one V atom on free-standing pristine monolayer h-BN by HSE06+rVV10 on r²SCAN+rVV10 geometries (remark: the same calculation in r2SCAN+rVV10 missed its lab check) → adsorption energy at the most stable site, relative to the isolated atom (positive = bound) 0.55 eV, transition-state energy for penetration relative to the free atom 4.95 eV
SiO2(101) surface in the α-cristobalite phase with a silanol number of 4.9 OH/nm² (single silanols), etch step (*O)Si(CH3)3 + HF(g) + NH3(g) → *OH + NH3(g) + SiF(CH3)3(g) (HF breaking the last Si-O back bond, with NH3 as the proton's relay), 1.63 nm² supercell by HSE06-D3(BJ)//r²SCAN+rVV10 with a CCSD(T) cluster correction (remark: not checked against measurements; other bonds change too) → reaction energy from separated reactants to separated products 0.05 eV, energy of reaction from infinitely separated reactants to surface-bound products prior to desorption -1.05 eV, energy change on desorption of both gaseous product molecules 1.10 eV
amorphous Si3N4 surface with 4.3 NH2 nm⁻² and 4.3 NH nm⁻², reaction N-H* + HfCl4 → N-HfCl3* + HCl at a full inhibitor layer of butyltrihydroxysilane (bound by Si(nBu)(OH)3 + NH2* → SiC4H11O3* + NH3; 3.4 per nm²), less one molecule per cell,, 1.16 nm² surface unit cell by r²SCAN+rVV10 (remark: not checked against measurements; an unconfirmed saddle; its edge-sharing tetrahedra may be unusually reactive; one patch of a glass that a learned potential made; the reference layer relaxed to a lower form; the slab has a lower form) → TS energy relative to separated reactants 0.02 eV, surface reaction barrier starting from the adsorbed state 1.77 eV, TS energy on the inhibited surface relative to that on the uninhibited surface, each at its best site 1.31 eV
Si (Fd-3m), interstitial O at the Frank partial of interstitial type, Burgers vector 1/3⟨111⟩, line along ⟨110⟩, fault plane (111), core structure: 5/7 ring, with every atom fourfold, one defect per 15.4 Å of line by dielectric-dependent r²SCAN hybrid on r²SCAN geometries (remark: the same calculation in r2SCAN missed its lab check) → Eb to the dislocation (q = 0, Eb > 0 attractive) 1.42 eV
rutile GeO2, vacancy on the O sublattice next to Al at the Ge position, charge +1, atom: Ge with 5 O at 1.77 to 1.88 Å, 2.1 Å from the defect by PBEsol ΔSCF on r²SCAN geometries (remark: such values missed their lab check) → Ge 2p core-level binding energy shift from the defect-free crystal 0.65 eV
Al2O3 (amorphous), reaction Al-O + H2 → Al-H + H-O of one molecule with one Al-O bond, for one 1.72 Å Al–O bond chosen for its low-energy transition state, attacked Al coordinated by 4 O, leaving O by 3 Al, Al–O–Al angles 127° and 148° to that bond by rev-vdW-DF2 on r²SCAN+rVV10 geometries (remark: not checked against measurements; a learned potential made the glass; other bonds change too; the search is unsure in glasses with a metal; includes a lasting rearrangement of the glass) → encounter complex energy relative to the infinitely separated molecule and glass 0.32 eV
low-density amorphous InGaZnO4 (5.53 g/cm³), O atom (bonded to 1 In, 1 Ga and 1 Zn; 3.37 Å from the defect) at an O vacancy holding one H (charge -1; as H on metal; the missing O was bonded to 1 Ga and 2 Zn; nearest metals Ga at 1.6 Å, Zn at 2.4 Å, Zn at 2.8 Å, Zn at 3.3 Å and Ga at 3.3 Å) by DFT-r2SCAN (remark: such values missed their lab check; a learned potential made the glass; metals trap two of the electrons, and in HSE06 such forms are almost never as stable as charge +1) → ¹⁷O C_Q 5.47 MHz, asymmetry parameter of the nuclear quadrupole interaction 0.26
the gas-phase dissociation AsH2Me⁺ → AsH2 + CH3⁺ by ωB97M-V//ωB97X-D3(BJ) (remark: not checked against measurements) → dissociation energy at 0 K 3.42 eV
PF3 on Al/Ni-terminated NiAl(110) in the presence of preadsorbed Al(CH3) (4.9 × 10¹⁴ cm⁻²), 1.64 nm² surface supercell by rev-vdW-DF2 → minimum adsorbate–surface P–Ni distance 2.07 Å, largest F-P bond length inside the adsorbate 1.60 Å
the reaction HCOOH* → HCOO* + H* on Rh(111) precovered with 1.9 (Cp) per nm², 1.57 nm² cell by harmonic transition-state theory on r²SCAN+rVV10//rev-vdW-DF2 (remark: the same calculation in rev-vdW-DF2 missed its lab check on clean surfaces' barriers; an adsorbed state may be short-lived; the slab's lower magnetic state isn't used) → log10 of the forward rate constant in s⁻¹ at 200 °C 12.4, log10 of the forward rate constant in s⁻¹ at 300 °C 12.5, log10 of the forward rate constant in s⁻¹ at 400 °C 12.6
amorphous In-Zn mixed oxide with a molar In-to-Zn ratio of 1:2, In atom (neighbours O at 2.08, 2.12, 2.14, 2.17 and 2.18 Å; nearest metal Zn at 3.05 Å; 5.16 Å from the defect) at an O vacancy (charge +1; the missing O was bonded to 3 Zn; nearest metals Zn at 1.7 Å, Zn at 1.8 Å, Zn at 2.1 Å, Zn at 2.9 Å and Zn at 3.2 Å) by DFT-r2SCAN (remark: a learned potential made the glass; it may ionize in a larger cell; this form is never the stable one in HSE06) → s-channel spin population in the atom's projector augmented-wave sphere 0.003 electrons, spin-up minus spin-down p occupancy of the atom's PAW sphere 0.003 electrons, on-site d spin population (PAW sphere) 0.001 electrons
amorphous HfO2 with 6.7 OH per nm², reaction [C5H13O2Si]* + Hf(NEtMe)4 → NEtMe* + [C5H13O2Si]Hf(NEtMe)3* (Hf(NEtMe)4 = tetrakis(ethylmethylamido)hafnium) at a full inhibitor layer of trimethoxy(propyl)silane (bound by Si(nPr)(OMe)3 + H* → SiC5H13O2* + CH4O; 2.5 per nm²), 1.19 nm² cell by HSE06-D3(BJ)//r²SCAN+rVV10 (remark: not checked against measurements; from a constrained structure, not a true saddle; one patch of a glass that a learned potential made) → TS energy relative to separated reactants 2.06 eV, surface reaction barrier starting from the adsorbed state 2.86 eV
clean ruthenium (0001) surface, pentakis(dimethylamido)tantalum adsorbed, 10 Pa gas pressure, 1.01 nm² cell by transition-state theory on rev-vdW-DF2//r²SCAN+rVV10 (remark: this method missed its lab check on desorption) → log10 θ_mol,eq (fractional, non-reactive) at 250 °C -2.7
CH2CHC(O)CCHC(ads) → CHCHC(O)CCHC(ads) + H(ads) on the Mo(110) surface by rev-vdW-DF2 → stretched C-H bond length in the TS geometry (bond breaking) 1.48 Å, ν‡ (magnitude of the imaginary frequency, fixed slab) 1001 1/cm, q_ads(TS), net Bader charge -2.95 e, ZPE correction to the forward barrier -0.16 eV
3C-SiC, B at an interstitial site, q = +1, without phonon-carrier scattering by HSE06 (partly with r²SCAN force constants) + T-matrix and Boltzmann transport (remark: the same calculation in r2SCAN missed its lab check on dopants that give free carriers; the defect's scattering is probably a little low; may not be converged in the phonon mesh; from a small supercell, whose images affect the defect strongly) → lattice heat conductivity for 1 × 10¹⁷ defects per cubic centimetre at 300 K 540 W m⁻¹ K⁻¹, phonon heat conductivity for 1 × 10¹⁸ defects per cubic centimetre at 300 K 534 W m⁻¹ K⁻¹, kL (300 K, defect conc. 1e19 cm⁻³) 482 W m⁻¹ K⁻¹, κ_latt(300 K) at a defect concentration of 1×10²⁰ cm⁻³ 317 W m⁻¹ K⁻¹, κL at 300 K with 1 × 10²¹ defects/cm³ 159 W m⁻¹ K⁻¹
amorphous In-Ga-Zn oxide (In:Ga:Zn = 2:2:1), O atom (bonded to 1 In, 1 Ga and 2 Zn at 1.88 to 2.16 Å), defect-free, quenched sample 2 by HSE06 on r²SCAN geometries (remark: such values missed their lab check; a learned potential made the glass) → ¹⁷O C_Q 2.14 MHz
Au (Fm-3m, cubic), Ta_Au at the (111) CTB by DFT-r2SCAN → Bader charge of Ta at the site nearest the fault plane 1.72 e, d_min(Ta–X) at the site nearest the fault plane, X = any neighboring atom 2.87 Å, QTAIM charge of Ta at a site remote from the fault 1.72 e, shortest interatomic distance to Ta at a site far from the fault 2.87 Å, relaxation volume at a bulk-like site far from the fault plane 0.0 Å3
intermediate minimum on the potential energy surface for the gas-phase ligand exchange TaI5 + AlH(CH3)2 → TaHI4 + Al(CH3)2I, singlet spin state, old bonds retained alongside the new by ωB97X-D3(BJ) → separation of the aluminum and iodine atoms between which the reaction forms a bond 2.61 Å, MBO of the Al–I bond that forms in the reaction 0.60
ScPtGe (Pnma, orthorhombic), geometry optimized at the r²SCAN level, axis convention b < a < c by LAK → areal ballistic conductance for transport normal to the (111) plane 0.479 ×10¹⁵ S/m²
the reaction Ti(CH3CH(CH2)CH3)I3* → Ti(CH3C(CH2)CH3)I3* + H* on Al-terminated γ-TiAl(110) by RPBE//rev-vdW-DF2 (remark: further bonds break past the saddle) → forward barrier Ea,fwd, referenced to the adsorbed reactant 1.34 eV
Ti_Ga with added H near the a-Al2O3/a-InGaZnO4 interface, distance from interface 1 into the amorphous InGaZnO4: 2.2 Å by DFT-HSE06 (remark: one site in one model; not checked against measurements) → passivation reaction energy referenced to H2 molecules, with the Fermi level at mid-gap of amorphous InGaZnO4 (negative = exothermic) -1.91 eV
ZrSi2 (Cmcm, orthorhombic), randomly distributed substitutional Si on Zr sites, c = 2.9/100 per lattice site, or 9% relative to Zr sites only by r²SCAN on PBEsol geometries (remark: many defects may have changed form on relaxing) → N(EF) 0.17 states/(eV atom)
reactant complex of the gas-phase reaction MoO2Br2 + cyclo[NHSiH2NHSiH2] → MoO2(cyclo[NSiH2NHSiH2])Br + HBr, singlet; second reactant: a molecular model of a silazane ring of two Si; surface modeled: silicon nitride by ωB97X-D3(BJ) → separation of the hydrogen and bromine atoms between which the reaction forms a bond 2.83 Å, MBO of the H–Br bond that forms in the reaction 0.00
the gas-phase ion-pair formation e⁻ + RuOF3 → RuF3⁺ + O⁻ + e⁻ by B2GP-PLYP-D3(BJ)//ωB97X-D3(BJ) (remark: not checked against measurements; a ground state's spin is unsure) → thermochemical threshold at 0 K 13.48 eV